| formula | symmetry | system | theory | remark | result |
|---|---|---|---|---|---|
| scandium telluride (Sc7Te) | Cmcm | - | DFT (PBEsol) | doubtful: it relaxed to a cell whose proportions differ from the given one's by over 8% | density of states within about 0.4 eV of the Fermi level 1.310 states/eV per atom |
| Ta2W3S8Se2 | P1 | Sb_Ta center (site 2 of 2), 1 in 4 | PET-MAD-S 1.6 (machine-learned potential) | doubtful: it includes the strain energy of another functional's geometry | substitution energy 4.78 eV |
| Chevrel-type Mo6CdS8 | - | Se_S center (next to 1 Cd and 3 Mo), 1 in 16 | GAM | doubtful: it includes the strain energy of another functional's geometry | substitution energy 0.56 eV |
| lead cadmium telluride (PbCd2Te3) | Cm | O_i⁰ center, 36-atom cell | DFT-LDA | - | computed widest gap near the Fermi level 0.719 eV; computed gap between filled and empty levels 0.719 eV |
| zirconium nickel silicide (ZrNi2Si2) | I4/mmm | Ga_Ni center, 1 in 10 | HSE06 hybrid DFT | - | substitution energy 1.18 eV |
| Au2Ag3Zn6 intermetallic | C2/m | (001) face, 10.0 Å film | WC | - | computed band gap 0.00 eV |
| Y6As5S | C2/m | V_Y⁰ center (site 1 of 2), 36-atom cell, from the pure elements | r2SCAN+rVV10 | doubtful: it includes the strain energy of another functional's geometry | formation energy 5.13 eV |
| SrMg2Rh intermetallic | R3m | Ca_Mg center (site 1 of 2), 1 in 16 | r2SCAN+SOC | - | substitution energy 0.28 eV |
| HfAu2Zn | Fm-3m | (110) surface, 9.2 Å film | OFR2 | - | work function 4.50 eV |
| Ge4S2SeTe | R3m | (11-20) surface, 9.8 Å film | HSE06 hybrid DFT | - | ionization potential 5.15 eV |
| HfRh6Al5 intermetallic | Cmmm | (010) face, 18.9 Å film | SOGGA | - | work function 4.95 eV |
| MnPbTeO6 | P312 | F_O center, 16.7% F | r2SCAN+rVV10 | not the ground state | net spin moment of the cell 4 μB; largest spin moment on one atom 3.692 μB |
| CoAuSn2 intermetallic | P-3m1 | Ru_Co center, 1 in 9 | HSE06 hybrid DFT | - | density of states within about 0.4 eV of the Fermi level 0.410 states/eV per atom |
| Ru2CoNi intermetallic | R-3m | (11-20) face, 6.5 Å film | HSE06 hybrid DFT | doubtful: it includes the strain energy of another functional's geometry | surface energy 2.27 J/m² |
| TaRe3S4Te4 | R3m | As_S center (next to 3 Re), 1 in 16 | MACE-MPA-0 (machine-learned potential) | - | substitution energy 0.97 eV |
| LiNbO3-type nickel(II) titanate | - | As_O center, 1 in 24 | r2SCAN meta-GGA | not the ground state | net spin moment of the cell 15 μB; largest spin moment on one atom 1.663 μB |